First-principles data

We ran GGA-PBE on MnMg₇As₄ (P4̄2m) and found that its ρ_calc is 3.152 g/cm³, its avg. NN distance rNN is 2.642 angstrom, its unit-cell parameter a is 6.269 angstrom, its lattice parameter c is 7.035 angstrom and its mean radius of the first coordination shell around the magnesium site is 2.903 angstrom.
We ran GGA-PBEsol on Cs2HfZrBr6 (P-3m1) and found that its ρ_calc is 5.368 g/cm³, its avg. NN distance rNN is 2.918 angstrom, its unit-cell parameter a is 7.940 angstrom, its lattice parameter c is 5.751 angstrom and its average of the 8 shortest interatomic distances from the Zr site is 2.796 angstrom.
We ran rVV10 on ordered Ga₀.₅Al₀.₅As₀.₅Sb₀.₅ (R3m) and found that its ρ_calc is 4.452 g/cm³, its avg. NN distance rNN is 2.554 angstrom, its unit-cell parameter a is 4.264 angstrom, its lattice parameter c is 20.85 angstrom and its average of the 4 shortest interatomic distances from the As site is 2.561 angstrom.
We ran r2SCAN meta-GGA on Nb₅SiC₆ (P31m) and found that its ρ_calc is 6.169 g/cm³, its avg. NN distance rNN is 2.030 angstrom, its unit-cell parameter a is 6.262 angstrom, its lattice parameter c is 4.476 angstrom and its average of the 4 shortest interatomic distances from the Nb site is 2.156 angstrom.
We ran GGA-PBEsol on Cr₃FeS₈ (R3̄) and found that its ρ_calc is 4.569 g/cm³, its avg. NN distance rNN is 2.268 angstrom, its unit-cell parameter a is 7.804 angstrom, its lattice parameter c is 9.683 angstrom and its average of the 6 shortest interatomic distances from the Cr site is 2.322 angstrom.
We ran GGA-PBE on ordered In₁.₅Ga₀.₅O₃ (R32) (50% unlike-species pairs, R32 ordering) and found that its ρ_calc is 6.848 g/cm³, its avg. NN distance rNN is 2.100 angstrom, its unit-cell parameter a is 5.447 angstrom and its lattice parameter c is 28.89 angstrom.
Measurements on unstrained NiSi (Pnma) find a density of 5.927 g/cm³ (X-ray). We ran GGA-PBE on B20 nickel monosilicide (P2₁3) (uniaxial strain ε = +1.5% along [110]) and found that its ρ_calc is 6.225 g/cm³, its avg. NN distance rNN is 2.369 angstrom, its minimum distance from Si to its nearest neighbors is 2.359 angstrom, its maximum first-shell bond length around silicon is 2.467 angstrom and its strain averaged over the two transverse directions is -0.551 %.
When ordered AlSb₀.₇₅P₀.₂₅ (P4̄3m) ((001) plane strained biaxially by -1%) is calculated with GGA-PBEsol, the ρ_calc is 3.938 g/cm³, the avg. NN distance rNN is 2.509 angstrom, the minimum distance from Al to its nearest neighbors is 2.430 angstrom, the maximum first-shell bond length around aluminum is 2.641 angstrom and the strain component in the direction normal to (001) is 0.999 %.
We ran GGA-PBEsol on PbBa₂As₂ (Cmc2₁) and found that its ρ_calc is 6.402 g/cm³, its avg. NN distance rNN is 2.979 angstrom, its unit-cell parameter a is 4.438 angstrom, its cell parameter along the b axis is 20.64 angstrom, its lattice parameter c is 7.156 angstrom and its average of the 4 shortest interatomic distances from the Pb site is 2.987 angstrom.
When Al₂Ga₂Bi₂S₉ (Pbam) is calculated with GGA-PBEsol, the ρ_calc is 4.372 g/cm³, the avg. NN distance rNN is 2.334 angstrom, the unit-cell parameter a is 9.365 angstrom, the cell parameter along the b axis is 10.34 angstrom, the lattice parameter c is 7.057 angstrom and the mean radius of the first coordination shell around the sulfur site is 2.413 angstrom.
When InN (P63mc) is measured, the density is 6810 kg/m³ (wurtzite, 300 K) and a = 3.533, c = 5.692 Å. We ran GGA-PBE on indium nitride and found that its ρ_calc is 6.658 g/cm³, its avg. NN distance rNN is 2.183 angstrom, its unit-cell parameter a is 3.580 angstrom, its lattice parameter c is 5.788 angstrom and its average of the 4 shortest interatomic distances from the In site is 2.185 angstrom.
Measurements on CaTe (B1, Fm-3m) find a density of 4.33 g/cm³. We ran GGA-PBEsol on B2 calcium telluride and found that its ρ_calc is 4.834 g/cm³, its avg. NN distance rNN is 3.344 angstrom, its unit-cell parameter a is 3.862 angstrom and its d_min(Ca–any atom) is 3.344 angstrom.
We ran GGA-PBEsol on YGa2InN4 (I-4m2) and found that its ρ_calc is 7.108 g/cm³, its avg. NN distance rNN is 2.062 angstrom, its unit-cell parameter a is 4.665 angstrom, its lattice parameter c is 8.570 angstrom and its average of the 6 shortest interatomic distances from the Ga site is 2.219 angstrom.
We ran GGA-PBEsol on Co2ZnAs (Fm-3m) and found that its ρ_calc is 9.213 g/cm³, its avg. NN distance rNN is 2.472 angstrom, its unit-cell parameter a is 5.709 angstrom and its average of the 8 shortest interatomic distances from the As site is 2.472 angstrom.
Experiment gives Hf3N4 (cubic (c-Hf3N4), I-43d) a density of 13.06 g/cm³. We ran GGA-PBEsol on hafnium(IV) nitride (I4̄3d) and found that its ρ_calc is 9.190 g/cm³, its avg. NN distance rNN is 2.049 angstrom, its unit-cell parameter a is 7.533 angstrom and its average of the 4 shortest interatomic distances from the Hf site is 2.049 angstrom.
When ordered CuS₀.₇₅Se₀.₂₅ (P3m1) is calculated with GGA-PBE, the ρ_calc is 4.781 g/cm³, the avg. NN distance rNN is 2.273 angstrom, the unit-cell parameter a is 3.732 angstrom, the lattice parameter c is 24.72 angstrom and the average of the 4 shortest interatomic distances from the Cu site is 2.299 angstrom.
We ran rev-vdW-DF2 on Ge₃SO₆ (Cmcm) and found that its ρ_calc is 3.870 g/cm³, its avg. NN distance rNN is 1.767 angstrom, its unit-cell parameter a is 9.773 angstrom, its cell parameter along the b axis is 11.06 angstrom, its lattice parameter c is 5.494 angstrom and its mean radius of the first coordination shell around the germanium site is 2.105 angstrom.
Measurements on Ni3Si (Cu3Au type, Pm-3m) find a density of 7.905 g/cm³. When Ni3Si (Fm-3m) is calculated with GGA-PBEsol, the ρ_calc is 8.106 g/cm³, the avg. NN distance rNN is 2.386 angstrom, the unit-cell parameter a is 5.510 angstrom and the average of the 8 shortest interatomic distances from the Ni site is 2.386 angstrom.
In experiments on ScAs (Fm-3m), a = 5.487 Å (NaCl type). We ran GGA-PBEsol on rock-salt ScAs (Fm-3m) and found that its ρ_calc is 5.009 g/cm³, its avg. NN distance rNN is 2.709 angstrom, its unit-cell parameter a is 5.417 angstrom and its average of the 6 shortest interatomic distances from the As site is 2.709 angstrom.
When CoPdMn₂ (Pmmm) is calculated with DFT-LDA (remark: not the ground state), the ρ_calc is 9.810 g/cm³, the avg. NN distance rNN is 2.468 angstrom, the lattice parameter c is 4.100 angstrom and the average of the 14 shortest interatomic distances from the Pd site is 2.638 angstrom.
We ran GGA-PBE on SnLiMg (F4̄3m) and found that its ρ_calc is 3.750 g/cm³, its avg. NN distance rNN is 2.783 angstrom, its unit-cell parameter a is 6.428 angstrom and its average of the 8 shortest interatomic distances from the Li site is 2.783 angstrom.
Experimentally, unstrained Rb2SiF6 (Fm-3m) has a density of 3.34 g/cm³. We ran GGA-PBE on cubic rubidium hexafluorosilicate (uniaxial strain ε = +1% along [001]) and found that its ρ_calc is 3.212 g/cm³, its avg. NN distance rNN is 2.021 angstrom, its minimum distance from Rb to its nearest neighbors is 3.080 angstrom, its maximum first-shell bond length around rubidium is 3.096 angstrom and its strain averaged over the two transverse directions is -0.296 %.
We ran rev-vdW-DF2 on ordered PbSi₁.₅Ge₀.₅C₂ (R3m) and found that its ρ_calc is 6.683 g/cm³, its avg. NN distance rNN is 2.053 angstrom, its unit-cell parameter a is 3.214 angstrom, its lattice parameter c is 51.59 angstrom and its mean radius of the first coordination shell around the lead site is 2.258 angstrom.
We ran GGA-PBEsol on NaAuO (Cmme) and found that its ρ_calc is 7.080 g/cm³, its avg. NN distance rNN is 2.059 angstrom, its unit-cell parameter a is 6.878 angstrom, its cell parameter along the b axis is 7.521 angstrom, its lattice parameter c is 4.280 angstrom and its average of the 2 shortest interatomic distances from the Na site is 2.199 angstrom.